interstitial O solute at the [1-10] Σ11 (113) symmetric tilt grain boundary in C1 NiSi2, one solute atom per 0.72 nm² by DFT-PBEsol (remark: not checked against measurements) => most negative segregation energy from an interstitial site in bulk NiSi2 (negative if segregation is favoured) -1.64 eV